DFT results

With r2SCAN on r2SCAN+rVV10 geometries, we obtain for one CO molecule in GeSe2 glass (most stable location in one simulation box, center-to-nearest-atom distance in undisturbed glass: 3.41 Å, shortest contact: C···Se 3.16 Å) (remark: not checked against measurements; a learned potential made the glass) a solution energy (from the free gas, negative if bound) of -0.09 eV.